First-principles data

According to r2SCAN molecular dynamics, the recoil ejection of HCl from the surface of HCl-dosed clean amorphous HfO2, 10.0 HCl/nm² (centre-of-mass kick of HCl away from the surface along its normal, not covalently bonded, Cl lying 1.31 Å below the highest atom, 1.19 nm² cell, 0 K) (remark: not checked against measurements; may be off, as the trajectory didn't conserve energy well; a learned potential made the glass) has a min. recoil energy required for ejection of 0.390 eV and a threshold recoil energy as a multiple of the removal energy without relaxation of 1.01.